When holes in Na2B2O4(OH)4·6H2O (P-1) is calculated with r2SCAN+SOC (remark: The holes are so heavy that they may hop rather than move in bands, which the calculation assumes), the S (600 K, doping 1e+18 cm⁻³) is 770 uV/K, the S (600 K, doping 1e+19 cm⁻³) is 571 uV/K, the S (600 K, doping 1e+20 cm⁻³) is 372 uV/K and the S (600 K, doping 1e+21 cm⁻³) is 164 uV/K. When negative charge carriers (e⁻) in gallium monoxide (P41212, no. 92) is calculated with HSE06+SOC, the S (600 K, doping 1e+18 cm⁻³) is -711 uV/K, the S (600 K, doping 1e+19 cm⁻³) is -513 uV/K, the S (600 K, doping 1e+20 cm⁻³) is -318 uV/K and the S (600 K, doping 1e+21 cm⁻³) is -146 uV/K. We ran r2SCAN+SOC on electrons in Bi3SbO7 (P-1) and found that its S (600 K, doping 1e+18 cm⁻³) is -650 uV/K, its S (600 K, doping 1e+19 cm⁻³) is -452 uV/K, its S (600 K, doping 1e+20 cm⁻³) is -258 uV/K and its S (600 K, doping 1e+21 cm⁻³) is -89 uV/K. We ran HSE06+SOC on negative charge carriers (e⁻) in O8SnTi3 (Immm, no. 71) and found that its S (600 K, doping 1e+18 cm⁻³) is -660 uV/K, its S (600 K, doping 1e+19 cm⁻³) is -463 uV/K, its S (600 K, doping 1e+20 cm⁻³) is -274 uV/K and its S (600 K, doping 1e+21 cm⁻³) is -127 uV/K. When holes in the valence band of HgMgO2 (C2/c, no. 15) is calculated with r2SCAN+SOC, the S (600 K, doping 1e+18 cm⁻³) is 720 uV/K, the S (600 K, doping 1e+19 cm⁻³) is 522 uV/K, the S (600 K, doping 1e+20 cm⁻³) is 326 uV/K and the S (600 K, doping 1e+21 cm⁻³) is 148 uV/K. When electrons in KMo3Se3 (P63/m) is calculated with r2SCAN+SOC (remark: The undoped crystal's own electrons and holes change the coefficient by 10 μV/K or more up to 10²⁰ per cm³ at 300 K, up to 10²⁰ at 600 K and up to 10²¹ at 900 K, and the second set's often at heavier doping and lower temperature too. Those values hang on the overlap, and on giving electrons and holes the same relaxation time. r2SCAN can close a real gap. HSE06 gives these bands no gap), the S (600 K, doping 1e+18 cm⁻³) is -2 uV/K, the S (600 K, doping 1e+19 cm⁻³) is -3 uV/K, the S (600 K, doping 1e+20 cm⁻³) is -7 uV/K and the S (600 K, doping 1e+21 cm⁻³) is -10 uV/K. We ran r2SCAN+SOC on negative charge carriers (e⁻) in Cd4MgS5 (R3m, no. 160) and found that its S (600 K, doping 1e+18 cm⁻³) is -372 uV/K, its S (600 K, doping 1e+19 cm⁻³) is -186 uV/K and its S (600 K, doping 1e+20 cm⁻³) is -55 uV/K. When holes in the valence band of AuBaPSr (F-43m, no. 216) is calculated with HSE06+SOC, the S (600 K, doping 1e+18 cm⁻³) is 641 uV/K, the S (600 K, doping 1e+19 cm⁻³) is 444 uV/K, the S (600 K, doping 1e+20 cm⁻³) is 256 uV/K and the S (600 K, doping 1e+21 cm⁻³) is 117 uV/K. We ran HSE06+SOC on negative charge carriers (e⁻) in coesite (silicon dioxide) (C2/c, no. 15) and found that its S (600 K, doping 1e+18 cm⁻³) is -486 uV/K, its S (600 K, doping 1e+19 cm⁻³) is -291 uV/K and its S (600 K, doping 1e+20 cm⁻³) is -119 uV/K. We ran HSE06+SOC on negative charge carriers (e⁻) in CdCu2SSnTe3 (Cm, no. 8) and found that its S (600 K, doping 1e+18 cm⁻³) is -430 uV/K, its S (600 K, doping 1e+19 cm⁻³) is -240 uV/K and its S (600 K, doping 1e+20 cm⁻³) is -95 uV/K. When negative charge carriers (e⁻) in BeTe2Zn (Pmn21, no. 31) is calculated with r2SCAN+SOC, the S (600 K, doping 1e+18 cm⁻³) is -577 uV/K, the S (600 K, doping 1e+19 cm⁻³) is -382 uV/K, the S (600 K, doping 1e+20 cm⁻³) is -210 uV/K and the S (600 K, doping 1e+21 cm⁻³) is -102 uV/K. When holes in the valence band of BaCu2O4 (I41/a, no. 88) is calculated with r2SCAN+SOC (remark: The undoped crystal's own electrons and holes change the coefficient by 10 μV/K or more up to 10¹⁸ per cm³ at 600 K and up to 10²⁰ at 900 K, and the second set's often at heavier doping and lower temperature too. Those values hang on the gap, and on giving electrons and holes the same relaxation time. r2SCAN usually makes a gap too narrow. HSE06 gives these bands a gap of 2.22 eV; The holes are so heavy that they may hop rather than move in bands, which the calculation assumes), the S (600 K, doping 1e+18 cm⁻³) is 789 uV/K, the S (600 K, doping 1e+19 cm⁻³) is 700 uV/K, the S (600 K, doping 1e+20 cm⁻³) is 503 uV/K and the S (600 K, doping 1e+21 cm⁻³) is 304 uV/K. We ran r2SCAN+SOC on electrons in BaAs2O6 (C2/c) and found that its S (600 K, doping 1e+18 cm⁻³) is -501 uV/K, its S (600 K, doping 1e+19 cm⁻³) is -306 uV/K and its S (600 K, doping 1e+20 cm⁻³) is -131 uV/K. We ran HSE06+SOC on holes in the valence band of lithium cesium sulfate (Pnma, no. 62) and found that its S (600 K, doping 1e+18 cm⁻³) is 796 uV/K, its S (600 K, doping 1e+19 cm⁻³) is 598 uV/K, its S (600 K, doping 1e+20 cm⁻³) is 400 uV/K and its S (600 K, doping 1e+21 cm⁻³) is 206 uV/K. We ran r2SCAN+SOC on electrons in Sr2CaAl2As4 (C2/m) (remark: The undoped crystal's own electrons and holes change the coefficient by 10 μV/K or more up to 10¹⁸ per cm³ at 600 K and up to 10¹⁹ at 900 K, and the second set's often at heavier doping and lower temperature too. Those values hang on the gap, and on giving electrons and holes the same relaxation time. r2SCAN usually makes a gap too narrow. HSE06 gives these bands a gap of 0.78 eV) and found that its S (600 K, doping 1e+18 cm⁻³) is -462 uV/K, its S (600 K, doping 1e+19 cm⁻³) is -305 uV/K, its S (600 K, doping 1e+20 cm⁻³) is -140 uV/K and its S (600 K, doping 1e+21 cm⁻³) is -49 uV/K. We ran r2SCAN+SOC on negative charge carriers (e⁻) in antiperovskite Ca3OSn (remark: The undoped crystal's own electrons and holes change the coefficient by 10 μV/K or more up to 10¹⁸ per cm³ at 300 K, up to 10¹⁹ at 600 K and up to 10²⁰ at 900 K, and the second set's often at heavier doping and lower temperature too. Those values hang on the gap, and on giving electrons and holes the same relaxation time. r2SCAN usually makes a gap too narrow. HSE06 gives these bands a gap of 0.23 eV) and found that its S (600 K, doping 1e+18 cm⁻³) is -29 uV/K, its S (600 K, doping 1e+19 cm⁻³) is -125 uV/K and its S (600 K, doping 1e+20 cm⁻³) is -97 uV/K. When negative charge carriers (e⁻) in As2BaO8Si (C2/m, no. 12) is calculated with HSE06+SOC, the S (600 K, doping 1e+18 cm⁻³) is -486 uV/K, the S (600 K, doping 1e+19 cm⁻³) is -291 uV/K and the S (600 K, doping 1e+20 cm⁻³) is -119 uV/K. When holes in Mo2Se3S (P3m1) is calculated with HSE06+SOC, the S (600 K, doping 1e+18 cm⁻³) is 574 uV/K, the S (600 K, doping 1e+19 cm⁻³) is 377 uV/K, the S (600 K, doping 1e+20 cm⁻³) is 194 uV/K and the S (600 K, doping 1e+21 cm⁻³) is 71 uV/K. When negative charge carriers (e⁻) in uranyl metaborate (C2/c, no. 15) is calculated with r2SCAN+SOC (remark: The electrons are so heavy that they may hop rather than move in bands, which the calculation assumes), the S (600 K, doping 1e+18 cm⁻³) is -937 uV/K, the S (600 K, doping 1e+19 cm⁻³) is -739 uV/K, the S (600 K, doping 1e+20 cm⁻³) is -540 uV/K and the S (600 K, doping 1e+21 cm⁻³) is -342 uV/K. We ran r2SCAN+SOC on holes in the valence band of Ag2MgP2S6 (C2/c, no. 15) and found that its S (600 K, doping 1e+18 cm⁻³) is 735 uV/K, its S (600 K, doping 1e+19 cm⁻³) is 537 uV/K, its S (600 K, doping 1e+20 cm⁻³) is 342 uV/K and its S (600 K, doping 1e+21 cm⁻³) is 162 uV/K. We ran r2SCAN+SOC on negative charge carriers (e⁻) in monazite-type yttrium orthophosphate and found that its S (600 K, doping 1e+18 cm⁻³) is -730 uV/K, its S (600 K, doping 1e+19 cm⁻³) is -532 uV/K, its S (600 K, doping 1e+20 cm⁻³) is -338 uV/K and its S (600 K, doping 1e+21 cm⁻³) is -163 uV/K. When negative charge carriers (e⁻) in erbium oxyselenide (P-3m1, no. 164) is calculated with r2SCAN+SOC, the S (600 K, doping 1e+18 cm⁻³) is -597 uV/K, the S (600 K, doping 1e+19 cm⁻³) is -400 uV/K, the S (600 K, doping 1e+20 cm⁻³) is -212 uV/K and the S (600 K, doping 1e+21 cm⁻³) is -73 uV/K. When negative charge carriers (e⁻) in Bi4I2Ru (I4/m, no. 87) is calculated with HSE06+SOC, the S (600 K, doping 1e+18 cm⁻³) is -611 uV/K, the S (600 K, doping 1e+19 cm⁻³) is -418 uV/K, the S (600 K, doping 1e+20 cm⁻³) is -230 uV/K and the S (600 K, doping 1e+21 cm⁻³) is -65 uV/K. We ran HSE06+SOC on electrons in La2Te2S (Cmc21) and found that its S (600 K, doping 1e+18 cm⁻³) is -508 uV/K, its S (600 K, doping 1e+19 cm⁻³) is -312 uV/K, its S (600 K, doping 1e+20 cm⁻³) is -137 uV/K and its S (600 K, doping 1e+21 cm⁻³) is -28 uV/K.